Calculated properties

r²SCAN predicts that YHfPd2 [P4/mmm] has an energy of formation of -0.75 eV per atom.

r²SCAN+U predicts that Cs$_{2}$TlCrF$_{6}$ [Fm$\bar{3}$m, cubic] has a net moment of 0.00 μB per atom.